DFT results

When a nanosheet of trigonal Al₂Ge₂Se₅ (No. 164) (layer count 2) is calculated with r²SCAN, the E_vac − E_CBM is 5.3 eV.
We ran GGA-PBEsol on the rhombohedral AuGaTe₂ (11-20) surface (No. 160) (film 6.8 angstroms in thickness) (remark: doubtful: it includes the strain energy of another functional's geometry) and found that its E_surf is 0.2 J m⁻².
We ran PBE+D3 on a nanosheet of monoclinic In₃SSe₂ (No. 8) (layer count 2) and found that its calculated band-gap energy is 1.2 eV.
We ran MACE-MPA-0 (machine-learned potential) on Ag_Au in rhombohedral AuInTe₂ (No. 160) (1 of 7 replaced) and found that its substitution energy is -0.1 eV.
We ran PBEsol0 on a (11-20)-oriented film of AlBN₂ (around 8 Å thick, {110} surface in the parent cubic setting, substitutional Sc on the outermost Al sites) and found that its IP is 4.1 eV.
When monoclinic Al₆AsP₂Sb₃ (No. 8) is calculated with PET-OMat-S (machine-learned potential), the bulk modulus B is 58 GPa.
When the cubic CaFH (1 1 0) surface (No. 216) (film 7.7 angstroms in thickness) is calculated with HSE06@PBE, the calculated lowest direct band-gap energy E_dir is 5.277 eV.
When Sb substituting for Si in 3C-SiC (F-43m) (1 in 27) is calculated with TASK (remark: doubtful), the total spin magnetic moment of the cell is 0.325 μ_B and the maximum spin magnetic moment on a single atom is 0.005 μ_B.
When neutral Va_Ag in cubic AgPb (No. 221) (supercell size: 32 atoms) is calculated with GGA-PBE, the average nearest-neighbor outward relaxation at the defect site is -0.038 Å and the maximum displacement of a host atom from its unrelaxed position is 0.038 Å.
When trigonal Al₈S₃Se₃Te₂ (No. 156) is calculated with DFT-LDA, the formation enthalpy is -0.7 eV per atom.
When orthorhombic CoFe₂ (No. 69) is calculated with GGA-PBE, the unit-cell parameter a is 2.834 Å, the cell parameter along the b axis is 4.038 Å, the lattice constant c is 12.05 Å, the ρ_calc is 8.218 g/cm³, the average nearest-neighbor distance is 2.449 Å and the shortest interatomic distance d_min is 2.449 Å.
When TiSi3O8 (Immm) is calculated with rigid-ion Morse (force field), the ΔE_mix vs. P42/mnm TiO₂ and P42/mnm SiO₂ is 42.79 meV per atom.